* SiH3N(CH3)2* on TaSi2(10-12) (Si-terminated) with 7.9 Br per nm² pre-adsorbed, slab area 1.53 × 10⁻¹⁴ cm² per cell: optB88-vdW//rev-vdW-DF2 (remark: the layer has a lower arrangement that the search missed; may include a further rebuilding of the surface; a rough estimate, and no saddle; the path's top lies elsewhere) E_pen through the adlayer (relative to the gas phase) 1.04 eV
* AlI3 adsorbed on the CH3-precovered Al-terminated Al3Ta(110) surface (8.6 CH3/nm²), slab area 1.4 × 10⁻¹⁴ cm² per cell: rev-vdW-DF2 (remark: the layer has a lower arrangement that the search missed; a rough estimate, and no saddle; the path's top lies elsewhere) E_pen through the adlayer (relative to the gas phase) 1.99 eV
* H2 adsorbed on Ir(111) precovered with 3.1 acac per nm², 1.61 nm² cell, acac: acetylacetonate: r²SCAN+rVV10//rev-vdW-DF2 (remark: the layer has a lower arrangement that the search missed; the search may have missed a lower arrangement of the layer; a rough estimate, and no saddle) E_pen through the adlayer (relative to the gas phase) 0.15 eV